ferroelectric orthorhombic hafnium(IV) oxide, magnesium–tantalum defect pair (Mg_Hf–Ta_Hf), lowest formation energy configuration for each q by DD-r2SCAN (remark: not checked against measurements) → ΔV_rel (q = -1, E_F = E_V) -1.9 Å^3, relaxation volume in charge state -1 with the Fermi level at the conduction band minimum -3.7 Å^3, dΔE_f/dε for (001) in-plane biaxial strain (positive in tension), q = -1, ε_F = 0 at the VBM 60 meV/%, strain coefficient of the formation energy for uniaxial stress along [100], tension positive, charge state q = -1, E_F = VBM 32 meV/%